Computed values

Compound  Space group  Theory  Surface energy [J/m2]
Pb$_2$Y$_{15}$In$_{15}$O$_{48}$(1$\bar{1}$1)  No. 1  r²SCAN  1.26